Calculated properties

At the DFT (PBEsol) level, a neutral B vacancy in Na3BS3 [C2/c] (28-atom cell) (remark: doubtful) shows a total spin magnetic moment of the cell of 0.500 μ_B and a maximum local spin moment of 0.177 μ_B.
At the PET-OMAD-S (machine-learned potential) level, a WTl2Br6(101) slab [I4/m, tetragonal] (11.7 Å slab) shows a surface energy of 0.07 J/m^2.
At the HISS+SOC level, a nanosheet of TlAuBr4 [C2/m, monoclinic] (2-layer) shows a calculated bandgap of 2.04 eV.
At the SevenNet-l3i5 (machine-learned potential) level, WCr3V8 [C2/m, monoclinic] shows a transverse elastic wave velocity in the polycrystal of 2.534 km s⁻¹ and a Debye temperature ΘD from the average sound velocity of 361.5 K.
According to r2SCAN+SOC, AlWTaTi [F-43m, cubic] has an E_form of -0.21 eV atom⁻¹.
At the PET-OMAD-S (machine-learned potential) level, V(Nb)^× in W5Nb3 [Im-3m, cubic] (supercell size: 32 atoms, chemical potential limit: Nb-rich) shows a formation energy E_f of 4.56 eV.
According to DFT (r2SCAN), a Ga2Au8Sc(010) slab [P-1, triclinic] (9.8 Å slab) (remark: doubtful: it includes the strain energy of another functional's geometry) has a surface energy of 0.85 J/m^2.
According to DFT (r2SCAN), As(S) (site 2 of 6) in Cd5Pb3S6Te2 [Cm, monoclinic] (1 out of 12) has a calculated width of the largest electronic gap close to EF of 0.999 eV and a calculated HOMO-LUMO energy gap ΔEHL of 0.000 eV.
At the PBE0 level, AgScCa2Te4 [P2/m, monoclinic] shows a calculated bandgap of 1.66 eV.
At the DFT (PBEsol) level, V(C)^× (site 1 of 2) in Zr6C3N2 [C2/m, monoclinic] (33-atom host supercell, chemical potentials taken from the elemental phases) shows a formation energy E_f of 2.61 eV.
According to DFT (r2SCAN), a Cu2RhSc3(10-10) slab [P-3m1, trigonal] (3.9 Å slab) has a WF of 3.07 eV.
At the DFT (PBEsol) level, Lu(Y) in scheelite-type VYO4 (1 out of 8) shows a substitution energy of 0.33 eV.
According to DFT (r2SCAN), V(B)^× (site 1 of 3) in Ti2B3 [Cmcm, orthorhombic] (supercell of 50 atoms) has a mean outward displacement of first-shell atoms from the defect site of 0.115 Å and a maximum atomic displacement in the host lattice of 0.158 Å.
At the optB88-vdW level, an IrLa2Ca(11-20) slab [R-3m, rhombohedral] (4.1 Å slab) shows a WF of 1.96 eV.
At the MACE-MPA-0 (machine-learned potential) level, Ni3Pt2Fe3Mn2 [P4mm, tetragonal] (remark: not the ground state) shows a lowest ω_opt(Γ) (< 0 if imaginary) of 55.11 cm^-1.
At the DFT (PBEsol) level, Ba(i)^× in Zn4Au3MgBa2 [P-4m2, tetragonal] (30-atom host supercell, chemical potentials taken from the elemental phases) shows a formation energy E_f of 2.06 eV.
According to r2SCAN+SOC, an AlYSi(110) slab [I41md, tetragonal] (7.2 Å slab) has a WF of 3.90 eV.
At the hybrid DFT (HSE06) level, an In2NbTa2Se6(10-11) slab [R32, rhombohedral] (10.1 Å slab) shows a near-Fermi-level density of states (DOS, window half-width ≈ 0.2 eV) of 0.301 states/eV per atom.
According to DFT (PBEsol), Bi(Si) in Ti2CSi MAX phase (1 out of 8) has a near-Fermi-level density of states (DOS, window half-width ≈ 0.4 eV) of 0.389 states/eV per atom.
According to DFT (PBEsol), a neutral Au vacancy (4-fold site) in Sr2Au3CuGa4 [C222] (30-atom cell, from the pure elements) has a formation energy E_f of 1.13 eV.
At the DFT (PBEsol) level, Sn6Fe4Mg [I-42m, tetragonal] shows an E_form of -0.05 eV atom⁻¹.
At the DFT (r2SCAN) level, Zr substituting for Y (next to 3 As, 2 Bi and 1 Se) in Y4BiAs2Se [P2/m] (1 in 16) shows a substitution energy of 1.50 eV.
According to HSE06+D3(BJ), V(Se)^× (site 5 of 6) in ordered In0.5Ga0.5S0.25Se0.75 [P3m1, trigonal] (supercell of 48 atoms) has a calculated width of the largest electronic gap close to EF of 1.019 eV and a calculated HOMO-LUMO energy gap ΔEHL of 1.019 eV.
At the DFT (r2SCAN) level, a BiZnSrH(11-20) slab [P3m1, trigonal] (9.0 Å slab) shows a CBM depth below vacuum of 2.75 eV.
At the DFT (PBEsol) level, Si4CSnGe2 [Cm, monoclinic] shows a bulk modulus B0 of 84 GPa.
At the r2SCAN+rVV10 level, V(Ni)^× in GaNiSc2 [P4/mmm, tetragonal] (supercell of 32 atoms) shows a near-Fermi-level density of states (DOS, window half-width ≈ 0.4 eV) of 0.576 states/eV per atom.
At the DFT (r2SCAN) level, ordered Rb4Si0.5Ge0.5O4 [P1, triclinic] shows an E_form of -1.98 eV atom⁻¹.
According to DFT (PBEsol), V(Cl)^× in CaRbCl3 [R3c, rhombohedral] (30-atom host supercell, chemical potentials taken from the elemental phases) has a formation energy E_f of 4.41 eV.
At the r2SCAN+D3(BJ) level, ordered In0.5Al0.25Ga0.25Se0.75Te0.25 [Pm, monoclinic] shows a V/N of 28.6 A^3/atom.
At the MACE-MPA-0 (machine-learned potential) level, Al(Zn) in ZnKSb [P-6m2, hexagonal] (1 out of 8) shows a substitution energy of 0.57 eV.
At the PBEsol+DMFT level, Fe3Si4 [C2/m, monoclinic] shows a calculated bandgap of 0.00 eV.
At the DFT-LDA level, Al6CoRu5 [P4/mmm, tetragonal] shows a near-Fermi-level density of states (DOS, window half-width ≈ 0.4 eV) of 0.713 states/eV per atom.